Formula; Symmetry; System; Functional; ΔE_LDA vs. competing-phase mixture [meV atom⁻¹]
orthorhombic Al2GeNi2Si; Pnma; compare: mixture; LDA against the same mixture relaxed again; 14
trigonal Ge2N10Ti7; P-3m1; compare: mixture; LDA against the same mixture relaxed again; 21
monoclinic Ag6Al4Ge2O12Sr; C2/m; compare: mixture; LDA against the same mixture relaxed again; 23
Cr2SiO5; I41/amd; compare: mixture; LDA against the same mixture relaxed again; 46
hexagonal AgMg6Zn3; P63mc; compare: mixture; LDA against the same mixture relaxed again; 44
hexagonal MoN2Ni; P63/mmc; compare: mixture; LDA against the same mixture relaxed again; 16
hexagonal Lu2N4Ta3; P63/mmc; compare: mixture; LDA against the same mixture relaxed again; 27
Co2GaAs; Pmm2; compare: mixture; LDA against the same mixture relaxed again; -172